Computed values

Q: What does DFT (PBEsol) give for a (100) film of BaAg2GaGe (about 9 Å thick (on the ordered crystal's own axes), with Au for the outermost Ag)?
A: The E$_{vac}$ − E$_F$ is 3.6 eV.